First-principles data

## calcium gallium tantalum oxide (Ca$_2$GaTaO$_6$) (P2$_1$/c), CB electrons
HSE06+SOC results
highest power factor normalised by the relaxation time at 300 K: 10 ×10¹⁰ W/(m K² s)
highest power factor normalised by the relaxation time at 600 K: 20 ×10¹⁰ W/(m K² s)
highest power factor normalised by the relaxation time at 900 K: 22 ×10¹⁰ W/(m K² s)

## GeSi$_7$ (P$\bar{4}$3m), CB electrons
r2SCAN+SOC results
remark: The undoped crystal's own electrons and holes change the coefficient by 10 μV/K or more up to 10¹⁸ per cm³ at 600 K and up to 10¹⁹ at 900 K, and the second set's often at heavier doping and lower temperature too. Those values, of which some even have their sign reversed, hang on the gap, and on giving electrons and holes the same relaxation time. r2SCAN usually makes a gap too narrow. HSE06 gives these bands a gap of 0.94 eV
maximum power factor per unit relaxation time (PF/τ) for Seebeck magnitudes ≥ 100 μV/K at 300 K: 5.4 ×10¹⁰ W/(m K² s)
maximum power factor per unit relaxation time (PF/τ) for Seebeck magnitudes ≥ 100 μV/K at 600 K: 26 ×10¹⁰ W/(m K² s)

## yttrium tantalum nitride (YTa$_3$N$_6$) (P2$_1$/m), positive charge carriers (holes)
HSE06+SOC results
maximum power factor per unit relaxation time (PF/τ) for Seebeck magnitudes ≥ 100 μV/K at 300 K: 6.4 ×10¹⁰ W/(m K² s)

## lithium tantalum oxide (Li$_2$Ta$_4$O$_{11}$) (R$\bar{3}$c), CB electrons
HSE06+SOC results
highest power factor normalised by the relaxation time at 300 K: 16 ×10¹⁰ W/(m K² s)
highest power factor normalised by the relaxation time at 600 K: 23 ×10¹⁰ W/(m K² s)
highest power factor normalised by the relaxation time at 900 K: 24 ×10¹⁰ W/(m K² s)

## MgHgSeS (R3m), holes
HSE06+SOC results
maximum power factor per unit relaxation time (PF/τ) for Seebeck magnitudes ≥ 100 μV/K at 600 K: 15 ×10¹⁰ W/(m K² s)

## potassium scandium oxide (KScO$_2$) (R$\bar{3}$m), positive charge carriers (holes)
HSE06+SOC results
highest power factor normalised by the relaxation time at 300 K: 24 ×10¹⁰ W/(m K² s)
highest power factor normalised by the relaxation time at 600 K: 52 ×10¹⁰ W/(m K² s)
highest power factor normalised by the relaxation time at 900 K: 67 ×10¹⁰ W/(m K² s)

## lithium erbium sulfide (LiErS$_2$) (R$\bar{3}$m), CB electrons
r2SCAN+SOC results
highest power factor normalised by the relaxation time at 300 K: 12 ×10¹⁰ W/(m K² s)
highest power factor normalised by the relaxation time at 600 K: 32 ×10¹⁰ W/(m K² s)
highest power factor normalised by the relaxation time at 900 K: 57 ×10¹⁰ W/(m K² s)

## monoclinic barium bismuthate (C2/m), positive charge carriers (holes)
HSE06+SOC results
highest power factor normalised by the relaxation time at 300 K: 28 ×10¹⁰ W/(m K² s)
highest power factor normalised by the relaxation time at 600 K: 58 ×10¹⁰ W/(m K² s)
highest power factor normalised by the relaxation time at 900 K: 80 ×10¹⁰ W/(m K² s)

## NbS$_2$Br$_2$ (P$\bar{1}$), positive charge carriers (holes)
HSE06+SOC results
highest power factor normalised by the relaxation time at 300 K: 11 ×10¹⁰ W/(m K² s)
highest power factor normalised by the relaxation time at 600 K: 15 ×10¹⁰ W/(m K² s)
highest power factor normalised by the relaxation time at 900 K: 14 ×10¹⁰ W/(m K² s)

## lead zirconium oxide (PbZrO$_4$) (I4$_1$md), positive charge carriers (holes)
r2SCAN+SOC results
highest power factor normalised by the relaxation time at 300 K: 5.5 ×10¹⁰ W/(m K² s)
highest power factor normalised by the relaxation time at 600 K: 14 ×10¹⁰ W/(m K² s)
highest power factor normalised by the relaxation time at 900 K: 24 ×10¹⁰ W/(m K² s)

## silver cadmium indium selenide (AgCd$_2$InSe$_4$) (I$\bar{4}$2m), CB electrons
HSE06+SOC results
highest power factor normalised by the relaxation time at 300 K: 1.3 ×10¹⁰ W/(m K² s)
highest power factor normalised by the relaxation time at 600 K: 3.5 ×10¹⁰ W/(m K² s)
highest power factor normalised by the relaxation time at 900 K: 6.3 ×10¹⁰ W/(m K² s)

## tellurium dioxide (P$\bar{1}$), CB electrons
r2SCAN+SOC results
highest power factor normalised by the relaxation time at 300 K: 18 ×10¹⁰ W/(m K² s)
highest power factor normalised by the relaxation time at 600 K: 31 ×10¹⁰ W/(m K² s)
highest power factor normalised by the relaxation time at 900 K: 36 ×10¹⁰ W/(m K² s)